First-principles data

Within DFT-r2SCAN, V₆AlSn (P3) is found to have a density of 6.503 g/cm³, a mean distance to the nearest neighbour of 2.476 Å, a lattice constant a of 6.902 Å and a lattice constant c of 8.381 Å.

Within MACE-MPA-0 (machine-learned potential), Ba₂TiPbO₆ (P4/mmm) is found to have a lowest optical phonon at the zone centre (negative if imaginary) of -303.0 cm⁻¹.

Within SevenNet-l3i5 (machine-learned potential), Lu₆AsS₄ (Cmcm) is found to have a volume of 20.9 Å³ per atom.

BeCaO2 (I-42d) (+0.5% biaxial strain in the (001) plane) was studied in revTPSS, where its volume equals 10.3 Å³ per atom.

LaY₅Sb₆ (C2/m) was studied in PET-OMat-S (machine-learned potential), where its volume equals 30.7 Å³ per atom.

Ba2CdS3 (P-3m1) was studied in DFT-PBEsol (remark: without LO-TO splitting), where its highest zone-center phonon frequency equals 245 cm⁻¹.

TiAu4Zn3 (I41/amd) was studied in DFT-PBEsol, where its computed band gap equals 0.00 eV.

Within B3PW91, InN (P4₂/mnm) is found to have a computed band gap of 1.13 eV. Experimentally, InN (P63mc) has a band gap of 0.7 eV (approximate).

Li2TiF6 (P42/mnm) was studied in M08-HX, where its computed band gap equals 10.80 eV.

IrPd4Zn5 (P4/mmm) was studied in PET-MAD-S 1.6 (machine-learned potential), where its volume equals 13.8 Å³ per atom.

ordered Cd₀.₆Hg₀.₄S₀.₂Se₀.₈ (R3m) was studied in Stillinger-Weber (force field), where its shear modulus (Hill average) equals 26.97 GPa, its Young's modulus (Hill average) equals 69.42 GPa, its elastic constant C11 equals 93.44 GPa, its elastic constant C12 equals 35.87 GPa, its elastic constant C13 equals 33.25 GPa and its elastic constant C33 equals 96.72 GPa.

Cu₃In₂Sn (Amm2) was studied in DFT-PBEsol, where its density of states within about 0.2 eV of the Fermi level equals 0.361 states/eV per atom.

LaRu₂In₂B (P4/mmm) was studied in DFT-r2SCAN, where its volume equals 18.8 Å³ per atom.

Within HSE06+D3(BJ), C₃H₅N₃O₈ (Cmc2₁) (ε_biax = -1% in the (001) plane) is found to have a computed band gap of 5.59 eV.

In₄GaP₄Bi (R3m) (ε_biax = -1% in the (0001) plane) was studied in DFT-r2SCAN, where its lattice constant a equals 4.170 Å, its lattice constant c equals 52.80 Å, its density equals 5.401 g/cm³, its mean distance to the nearest neighbour equals 2.530 Å, its shortest distance from P to its first shell of neighbours equals 2.371 Å and its longest distance from P to its first shell of neighbours equals 2.572 Å.

Within DFT (LDA), AsSb (P6₃mc) (remark: doubtful: it includes the strain energy of another functional's geometry) is found to have an energy relative to the C2/m structure of 193.0 meV/atom.